Computed values

compound	space group	case	method	remark	result
antipolar orthorhombic (Pbca) Hf0.5Zr0.5O2 with Si on 6.25% of the cation sites	-	clamped to the polar phase's (001) plane at +3% biaxial strain, in its own lowest orientation, one quasi-random Hf15Zr15Si2O64 cell	r2SCAN+rVV10	not checked against measurements	total energy referenced to the monoclinic film 116.5 meV per formula unit
low-density a-InGaZnO4 model with ρ = 4.75 g·cm⁻³	-	O atom (bonded to 2 In and 1 Zn at 1.95 to 2.06 Å), defect-free, melt-quenched sample 3	LAK on r2SCAN geometries	such values missed their lab check; a learned potential made the glass	NQCC C_Q for ¹⁷O 4.93 MHz
SiC	P63mc	interstitial H at the Si core of the basal 90° Shockley partial, 4H polytype, Burgers vector 1/3⟨1-100⟩, line along ⟨11-20⟩, glide plane (0001), core structure: glide set, with the double-period reconstruction, one defect per 12.3 Å of line	dielectric-dependent r2SCAN hybrid on r2SCAN geometries	the same calculation in r2SCAN missed its lab check in Si	defect–dislocation interaction energy at defect charge q = +1, with attraction counted as positive 1.51 eV
bare (111)-oriented rhodium surface	-	C atom (bonded to 3 H and C; 3.4 Å above the adsorbate-free surface's top heavy atom; one of 3 alike) of intact adsorbed Si(OEt)4, adsorbed at an areal density of 1.01/nm²	r2SCAN+rVV10	-	d_min(C–H) 1.09 Å; distance from C to its farthest bonded H neighbor 1.10 Å; length of the C–C bond 1.51 Å